(101) surface of α-cristobalite SiO₂ with 4.9 Q³ silanols per nm², reaction O-Sn(tBu)(NMe2)2* + H2O → O-Sn(tBu)(NMe2)(OH)* + HNMe2 (co-reactant's ligand exchange; following O-H* + Sn(tBu)(NMe2)3 → O-Sn(tBu)(NMe2)2* + HNMe2; the grafted Sn is bonded to one O of the surface), A_cell = 1.63 nm² | transition-state theory on HSE06-D3(BJ)//r2SCAN+rVV10 (remark: r2SCAN+rVV10 missed its lab check on barriers; the products lie above the transition state) | base-10 log of the elementary-step rate constant, in s⁻¹, from the adsorbed initial state at 400 °C: 9.2